B1 Cu1 S1 Se1 (space group I2₁2₁2₁)
functional: r²SCAN
mh* (harmonic average over directions): 0.645 m0

Li1 O2 Tl1 (space group P3m1)
functional: r²SCAN
mh* (harmonic average over directions): 1.023 m0

Ba2 F6 Zn1 (space group P-3m1)
functional: r2SCAN+D4
remark: doubtful
mh* (harmonic average over directions): 3.505 m0

As1 Ca4 Cl1 Te2 (space group I4/mmm)
functional: BLYP
remark: doubtful
mh* (harmonic average over directions): 0.712 m0

C1 Lu2 N2 O2 (space group P6₃/mmc)
functional: r²SCAN
mh* (harmonic average over directions): 2.428 m0

zinc silicate (space group Cmmm)
functional: mTASK
mh* (harmonic average over directions): 0.810 m0

Ag1 Lu1 O1 Se1 (space group P4/nmm)
functional: PBEsol
remark: doubtful
mh* (harmonic average over directions): 0.333 m0

As1 Li2 Na1 (space group R3m)
functional: PBEsol
remark: doubtful
mh* (harmonic average over directions): 0.227 m0

Ba2TiPtO6 (space group Fm-3m)
functional: r²SCAN
remark: doubtful
mh* (harmonic average over directions): 2.040 m0

Ba1 F3 Fr1 (space group R3c)
functional: N12
remark: doubtful
mh* (harmonic average over directions): 1.934 m0

Ag2 Cu1 Gd3 O6 (space group C2/m)
functional: r²SCAN
mh* (harmonic average over directions): 2.091 m0
Voigt–Reuss–Hill shear modulus: 29.03 GPa
Young's modulus (Voigt–Reuss–Hill average): 80.33 GPa
frequency of the highest optical mode at Γ in the computed cell: 621.0 cm⁻¹
max. atomic spin moment ms: 6.909 Bohr magnetons
mixing enthalpy with respect to R-3m GdCuO₂ and R-3m GdAgO₂: 12.61 meV/atom

Al1 In1 P1 Sb1 (space group Cm)
functional: r2SCAN+SOC
mh* (harmonic average over directions): 0.180 m0
mixing enthalpy with respect to Cm Al₂PSb and Cm In₂PSb: -3.920 meV/atom

Ca4 H1 I1 P2 (space group R-3m)
functional: PBEsol
mh* (harmonic average over directions): 0.866 m0
Voigt–Reuss–Hill shear modulus: 19.87 GPa
Young's modulus (Voigt–Reuss–Hill average): 49.69 GPa
elastic stiffness c11: 74.36 GPa
elastic stiffness c12: 28.58 GPa

Au1 Hf1 In1 (space group F-43m)
functional: r²SCAN
mh* (harmonic average over directions): 0.512 m0
Voigt–Reuss–Hill shear modulus: 59.98 GPa
Young's modulus (Voigt–Reuss–Hill average): 155.5 GPa
elastic stiffness c11: 188.5 GPa
elastic stiffness c12: 96.71 GPa

Ge1 Si9 (space group Imm2)
functional: MS-B86bl
mh* (harmonic average over directions): 0.238 m0

Al1 Au1 Hf1 (space group F-43m)
functional: PBEsol
remark: doubtful
mh* (harmonic average over directions): 1.048 m0